Computed values

- ClF<sub>3</sub> adsorbed on OH-terminated amorphous Al<sub>2</sub>O<sub>3</sub> (7.2 OH nm⁻²), coverage 0.90 per nm², intact: ωB97M-V//r2SCAN+rVV10 (remark: not checked against measurements; one small patch, and a learned potential made the glass; the surface is metastable, as it has a lower form; at best metastable, as a reacted form is lower in r2SCAN+rVV10) binding energy to the surface (negative if bound) -0.90 eV
- tBuNH2 adsorbed on α-cristobalite SiO2(101) with 2.4 OSiMe3 and 2.4 OH per nm², coverage 0.61 per nm², intact: HSE06-D3//r2SCAN+rVV10 (remark: not checked against measurements; distant slab atoms move, so it may depend on the cell's size; one of several forms of this termination) binding energy to the surface (negative if bound) -0.70 eV
- Al(acac)3 adsorbed on bare Cu(111), coverage 0.67 per nm², intact: rev-vdW-DF2 (remark: the same calculation in r2SCAN+rVV10 missed its lab check) binding energy to the surface (negative if bound) -0.69 eV
- Ta(NMe2)5 adsorbed on Si(100)-(2×1), with one F on each dimer atom, coverage 0.85 per nm², intact: rev-vdW-DF2//r2SCAN+rVV10 (remark: not checked against measurements; at best metastable, as a reacted form is lower in r2SCAN+rVV10) binding energy to the surface (negative if bound) -0.80 eV
- EtI adsorbed on W(110), with half a layer of O in threefold hollows (2×1), coverage 0.88 per nm², intact: r2SCAN+rVV10 (remark: not checked against measurements) binding energy to the surface (negative if bound) -0.95 eV
- InCl3 adsorbed on hydroxylated wurtzite ZnO(10-10), with 3.0 terminal OH, 3.0 bridging OH and 3.0 H2O per nm², coverage 0.75 per nm², intact: RPBE-D3//r2SCAN+rVV10 (remark: not checked against measurements; counts from the monomer, though the vapour can be largely dimers; a bond of the surface opens) binding energy to the surface (negative if bound) -1.69 eV
- RuO<sub>4</sub> on the AlN(0001) surface with 3/4 ML NH<sub>2</sub> and 1/4 ML NH<sub>3</sub> on the top Al atoms, coverage 1.00 per nm², intact: RPBE-D3//r2SCAN+rVV10 (remark: not checked against measurements; the gap nearly closes, so it's sensitive to the cell and method; the slab has an unscreened polarization field) binding energy to the surface (negative if bound) -0.54 eV
- SiO on Ru(10-11): rev-vdW-DF2 (remark: this method missed its lab check) ΔE<sub>ads</sub> (negative for stable adsorption) -3.49 eV, formation energy referenced to gas-phase H<sub>2</sub>O, SiH<sub>4</sub> and H<sub>2</sub> -2.18 eV
- SiMe3(NHSiMe3) adsorbed on bare Mo(110), coverage 0.89 per nm², intact: r2SCAN+rVV10 (remark: this method missed its lab check) binding energy to the surface (negative if bound) -1.08 eV
- cyclo[CH(SiH<sub>3</sub>)CHCHCHCH]* on Ni/Si-terminated NiSi(111): RPBE//rev-vdW-DF2 (remark: the same calculation in rev-vdW-DF2 missed its lab check) ΔE<sub>ads</sub> (negative for stable adsorption) -0.54 eV, formation energy referenced to gas-phase SiH<sub>4</sub>, CH<sub>4</sub> and H<sub>2</sub> 6.14 eV
- cyclic C(CH<sub>2</sub>)CHCHCHCH adsorbed on the Ir(111) surface: rev-vdW-DF2 (remark: this method missed its lab check) ΔE<sub>ads</sub> (negative for stable adsorption) -3.74 eV, formation energy ΔE<sub>f</sub> with respect to gaseous CH<sub>4</sub> and H<sub>2</sub> 4.10 eV
- B<sub>2</sub>H<sub>6</sub> on a Ge(100)-(2×1) slab whose dimer atoms each carry one Cl, coverage 0.78 per nm², intact: r2SCAN+rVV10 (remark: not checked against measurements) binding energy to the surface (negative if bound) -0.19 eV
- AlMe2Cl adsorbed on 4H-SiC(0001), with one H on each top Si atom, coverage 1.02 per nm², intact: RPA@PBEsol//r2SCAN+rVV10 (remark: not checked against measurements; counts from the monomer, though the vapour can be largely dimers) binding energy to the surface (negative if bound) -0.25 eV
- N<sub>2</sub>H<sub>4</sub> on rutile-phase SnO<sub>2</sub>(110) bearing 4.7 singly coordinated OH and 4.7 bridging OH per nm², coverage 0.78 per nm², intact: r2SCAN+rVV10 (remark: not checked against measurements; depends on the slab's thickness) binding energy to the surface (negative if bound) -0.69 eV
- Al(CH3)F2 adsorbed on Al-terminated Al3Ta(110): RPBE//rev-vdW-DF2 (remark: the same calculation in rev-vdW-DF2 missed its lab check) ΔE<sub>ads</sub> (negative for stable adsorption) -1.42 eV, formation energy ΔE<sub>f</sub> with respect to solid aluminum and gaseous CH<sub>4</sub>, HF and H<sub>2</sub> -3.30 eV
- atomic F adsorbed on bare anatase TiO2(101), coverage 0.86 per nm²: rev-vdW-DF2//r2SCAN+rVV10 (remark: not checked against measurements) binding energy to the surface (negative if bound) -2.05 eV, E(adsorbate/surface) − E(surface) − ½E(F<sub>2</sub>) -0.87 eV
- ZrCl<sub>4</sub> on the GaN(0001) surface with 3/4 ML NH<sub>2</sub> and 1/4 ML NH<sub>3</sub> on the top Ga atoms, coverage 0.95 per nm², intact: RPBE-D3//r2SCAN+rVV10 (remark: not checked against measurements; the slab has an unscreened polarization field) binding energy to the surface (negative if bound) -1.39 eV
- BMe3 adsorbed on bare C54-TiSi2(001), coverage 0.64 per nm², intact: rev-vdW-DF2 (remark: not checked against measurements; the thin slab distorts; the surface is metastable, as it has a lower form; a bond of the surface opens) binding energy to the surface (negative if bound) -0.98 eV
- Pt(MeCp)Me3 adsorbed on hydroxylated bixbyite Y2O3(111), with 3.1 bridging OH per nm², coverage 0.52 per nm², intact: HSE06-D3//r2SCAN+rVV10 (remark: not checked against measurements) binding energy to the surface (negative if bound) -1.20 eV
- Rh(CH2CHCH2)(CO)2 adsorbed on Al/Rh-terminated RhAl(110): RPBE//rev-vdW-DF2 (remark: the same calculation in rev-vdW-DF2 missed its lab check) ΔE<sub>ads</sub> (negative for stable adsorption) -1.47 eV, formation energy ΔE<sub>f</sub> with respect to solid rhodium and gaseous CH<sub>4</sub>, H<sub>2</sub>O and H<sub>2</sub> 6.25 eV
- NF<sub>3</sub> on fluorinated m-ZrO<sub>2</sub>(-111), surface F density 18.0 × 10¹⁴ cm⁻², coverage 0.75 per nm², intact: rev-vdW-DF2//r2SCAN+rVV10 (remark: not checked against measurements; the surface is metastable, as it has a lower form) binding energy to the surface (negative if bound) -0.19 eV
- RhCp(CO)2 adsorbed on Rh(111) precovered with 1.3 (Cp) per nm², 1.57 nm² cell: rev-vdW-DF2 (remark: this method missed its lab check on clean surfaces; it may split as it lands) ΔE<sub>ads</sub> (negative for stable adsorption) -3.24 eV
- SiHI3 adsorbed on Ni-terminated δ-Ni2Si(100) (axes b < a < c): optB88-vdW//rev-vdW-DF2 (remark: the same calculation in rev-vdW-DF2 missed its lab check; some starts fell apart, so it may be short-lived) ΔE<sub>ads</sub> (negative for stable adsorption) -2.33 eV, formation energy referenced to gas-phase HI, SiH<sub>4</sub> and H<sub>2</sub> -4.39 eV
- GaCl3 adsorbed on hydroxylated monoclinic HfO2(-111), with 2.3 terminal OH and 2.3 bridging OH per nm², coverage 0.76 per nm², intact: HSE06-D3//r2SCAN+rVV10 (remark: not checked against measurements; counts from the monomer, though the vapour can be largely dimers) binding energy to the surface (negative if bound) -2.86 eV